DFT results

compound & case & method & remark & coverage-induced shift of the transition-state energy from its clean-surface value, both relative to the gas phase [eV] \\
\hline
the reaction H2* → 2 H* on Mo(321) precovered with 10.8 F per nm² & 1.11 nm² cell & RPBE//rev-vdW-DF2 & it binds differently on the clean surface & 0.86 \\